Computed values

compound & space group & case & experiment & functional & result \\
\hline
cesium hexachlorocerate(IV) & P$\bar{3}$m1 & - & Cs2CeCl6 (phase not stated): formation enthalpy = -1974.1 kJ/mol, or -2.2733 eV/atom (298 K) & HSE & E$_{form}$ -2.22 eV atom⁻¹ \\
BiHf$_{4}$Ni$_{4}$Sb$_{3}$ & Fmm2 & - & - & HSE06+D3(BJ) & average DOS within approximately ±0.4 eV of the Fermi level 0.444 states/eV per atom \\
NiAl7 & I4/mmm & - & - & r²SCAN & stiffness matrix element C44 77.52 GPa; Poisson's ratio (Voigt–Reuss–Hill average) 0.255; aggregate compressional wave velocity V$_{P}$ 7.447 km s⁻¹; aggregate shear-wave velocity V$_{S}$ 4.273 km s⁻¹; Debye characteristic temperature from elastic data 575.1 K \\
V$_{2}$GaC MAX phase & - & -1% uniaxial deformation along [1$\bar{1}$00] & - & PET-MAD-S 1.6 (machine-learned potential) & strain energy per atom 0.983 meV atom⁻¹; uniaxial stress (tension positive) -2.653 GPa \\